Calculated properties

According to DFT (r2SCAN), a (001) slab of CsBH4 (space group F-43m, no. 216) (t_film = 3.6 Å) has a theoretical bandgap of 6.0 eV.
According to hybrid DFT (HSE06), a (11-20) slab of CsZnInCl6 (space group P312, no. 149) (t_film = 6.5 Å) has a theoretical bandgap of 5.0 eV.